Computed values

rev-vdW-DF2 gives the reaction AlH2(acac)* → AlH2* + acac* on Al-terminated RuAl(100) (acac: acetylacetonate) (remark: this method missed its lab check; an earlier saddle may be higher) an activation barrier from the adsorbed reactant of 1.56 eV and an energy of the transition state relative to the gas-phase reactant of -1.37 eV.
r2SCAN+rVV10//rev-vdW-DF2 predicts that the reaction IrCp(CO)2* → IrCp(CO)* + CO* on Ir(111) (remark: the same calculation in rev-vdW-DF2 missed its lab check) has an activation barrier from the adsorbed reactant of 0.30 eV and an energy of the transition state relative to the gas-phase reactant of -3.79 eV.
rev-vdW-DF2 predicts that Me-amd* + SiH2* formation from SiH2N(C(CH3)(NCH3))(CH3)* on (110)-oriented, Ru/Si-terminated RuSi in its CsCl-type phase (Me-amd: N,N'-dimethylacetamidinate) (remark: this method missed its lab check) has an activation barrier from the adsorbed reactant of 0.67 eV.
r2SCAN+rVV10//rev-vdW-DF2 predicts that Ru(10-15): B2* → 2 B* (remark: the same calculation in rev-vdW-DF2 missed its lab check) has an activation barrier from the adsorbed reactant of 0.63 eV.
rev-vdW-DF2 predicts that the reaction cyclo[C(CH2CH3)(SiI2)CHCHCHCH]* → (EtCp)* + SiI2* on Ni/Si-terminated NiSi(111) (remark: this method missed its lab check) has an activation barrier from the adsorbed reactant of 0.54 eV.
optB88-vdW//rev-vdW-DF2 gives the reaction Hf(N(CH3)2)2(NH3)* → Hf(N(CH3)2)2(NH2)* + H* on Hf/N-terminated HfN(100) (remark: the same calculation in rev-vdW-DF2 missed its lab check; the program warned about an electronic state; the barrier may be too low, as DFT didn't follow the whole path) an activation barrier from the adsorbed reactant of 0.49 eV.
optB88-vdW//rev-vdW-DF2 gives Al(CH3)2ClF(ads) → Al(CH3)2F(ads) + Cl(ads) on RhAl(110) with mixed Al/Rh termination (remark: the same calculation in rev-vdW-DF2 missed its lab check) an activation barrier from the adsorbed reactant of 0.39 eV.
r2SCAN+rVV10//rev-vdW-DF2 gives Al(CH3)Br* dissociation into AlBr* and CH3* on the Al/Sc-terminated Al3Sc(111) surface (remark: the same calculation in rev-vdW-DF2 missed its lab check) an activation barrier from the adsorbed reactant of 1.16 eV.
r2SCAN+rVV10//rev-vdW-DF2 gives the dissociation of adsorbed CH3C(C)CH2 into adsorbed CH3C(C)CH and H on Mo(110) (remark: the same calculation in rev-vdW-DF2 missed its lab check) an activation barrier from the adsorbed reactant of 0.46 eV.
rev-vdW-DF2 gives the reaction HfBr* → Hf* + Br* on Si-terminated HfSi(210) (axes b < c < a) (remark: this method missed its lab check) an activation barrier from the adsorbed reactant of 0.98 eV.
rev-vdW-DF2 predicts that N2(a) → 2 N(a) over Rh(111) predosed with F to 11.9 atoms/nm² (1.01 nm² surface supercell) (remark: this method missed its lab check on clean surfaces' barriers; the layer rearranges into a higher form than its reference, and a lower one may exist) has an activation barrier from the adsorbed reactant of 4.59 eV, a reverse activation barrier from the separately adsorbed products of 3.36 eV, an energy of the transition state relative to the gas-phase reactant of 4.09 eV and an energy of the transition state less that on the clean surface, both relative to the gas of 2.53 eV.
rev-vdW-DF2 gives the reaction Ta(N(CH3)2)3(NH)* → Ta(N(CH3)2)3* + NH* on N-terminated ε-TaN(10-11) (remark: this method missed its lab check; the saddle has no imaginary mode on a rigid slab) an activation barrier from the adsorbed reactant of 1.03 eV.